{"compound": "SbSeCl", "space_group": "P2₁/m", "system": "2D slab, number of layers: 3", "method": "HSE06+D3(BJ)", "electron effective mass [m_0]": 0.26}
{"compound": "HfLi₂Br₆", "space_group": "P3̄1m", "method": "DFT-LDA", "remark": "doubtful", "electron effective mass [m_0]": 2.27}
{"compound": "BiLa₃O₃", "space_group": "C2/m", "method": "DFT (r2SCAN)", "electron effective mass [m_0]": 0.82}
{"compound": "KMnSbI6", "space_group": "P312", "method": "DFT (PBEsol)", "remark": "doubtful", "electron effective mass [m_0]": 2.15}
{"compound": "Ga₂In₂Te₃S₃", "space_group": "Cm", "method": "DFT (r2SCAN)", "electron effective mass [m_0]": 0.18}
{"compound": "ZnCd₃S₃Te", "space_group": "R3m", "method": "PBEsol+D3(BJ)", "electron effective mass [m_0]": 0.11}
{"compound": "Sr₂Te₅Se", "space_group": "Cmm2", "method": "DFT (r2SCAN)", "remark": "doubtful", "electron effective mass [m_0]": 0.30}
{"compound": "CdPbBr₂I₂", "space_group": "C2/m", "system": "2D slab, number of layers: 3", "method": "PBEsol+D3(BJ)", "electron effective mass [m_0]": 0.39}